DFT results

compound; symmetry; theory; electric field gradient Vzz at Se [×10²¹ V/m²]; electric field gradient asymmetry η at the selenium nucleus
orthorhombic BPSe₄; I222; r²SCAN+rVV10; 42.0; 0.92